First-principles data

Formula, System, Theory, d_min(H_molecule–Ru_surface) [Å], net charge of the adsorbed molecule by Bader charge analysis [e]
bare Ru(0001), "H2 adsorbed on a full inhibitor layer of N,N-dimethylaniline (bound by PhNMe2 → C8H10N* + ½ H2; 1.9 per nm²), 1.57 nm² cell", r²SCAN+rVV10, 2.65, -0.04